At the rev-vdW-DF2 level, Rh(CH2CHCH2)3 adsorbed on Rh(111) already carrying 1.9 CH2CHCH2 adsorbates per square nanometre (periodic surface cell of 1.57 square nanometres) shows a minimum bond length from adsorbed-species carbon to surface rhodium of 2.15 angstrom, a minimum bond length from adsorbed-species hydrogen to surface rhodium of 1.96 angstrom, a longest intra-adsorbate Rh-C bond length of 2.23 angstrom and a largest C-C bond length inside the adsorbate of 1.47 angstrom.